First-principles data

According to PBEsol, tetragonal tungsten titanium carbide WTiC2 (space group P-4m2) has a resistivity at 300 K of 26.3 μΩ cm.
At the r2SCAN level, bcc K (biaxial ε_∥ = -1.6%, (110) plane) shows a resistivity at 300 K of 3.1 μΩ cm. In the lab, unstrained K (Im-3m) shows a resistivity of 7.19 μΩ cm (electrical conductivity).
According to r2SCAN, B2 RuGa (space group Pm-3m) has a resistivity at 300 K of 10.6 μΩ cm.
According to PBEsol, tetragonal intermetallic Ta3Mo (space group P4/mmm) has a resistivity at 300 K of 11.4 μΩ cm.
According to PBEsol, CoCuAl3 (space group P3m1) has a resistivity at 300 K of 6.6 μΩ cm.
At the PBEsol level, Nb2Zr2CN (space group P4mm) shows a resistivity at 300 K of 53.7 μΩ cm.
According to r2SCAN, tetragonal hafnium niobium germanide HfNbGe2 (space group P4/mmm) has a resistivity at 300 K of 58.0 μΩ cm.
According to PBEsol, Ta3VC2 (space group P3m1) has a resistivity at 300 K of 25.2 μΩ cm.
At the r2SCAN level, tetragonal Zr2CN (space group P4/mmm) shows a resistivity at 300 K of 14.6 μΩ cm.
According to r2SCAN, AuIn2 (space group Fm-3m) (+3% biaxial strain in the (111) plane) has a resistivity at 300 K of 9.6 μΩ cm. In the lab, unstrained AuIn2 (Fm-3m) shows a resistivity of 6.3 μΩ cm (273 K).
According to PBEsol, trigonal tantalum tungsten carbide TaWC (space group P3m1) has a resistivity at 300 K of 10.7 μΩ cm.
According to PBEsol, rock-salt ZrN (space group Fm-3m) (+1.5% shear strain between [110] and [001]) has a resistivity at 300 K of 11.4 μΩ cm. As measured, unstrained ZrN (Fm-3m) has a resistivity of 13.5 μΩ cm (298 K, conductivity).